DFT (PBEsol) gives monoclinic YAgTe2 [P2/m] a Te-site bond length averaged over the 5 nearest neighbours of 2.948 Å.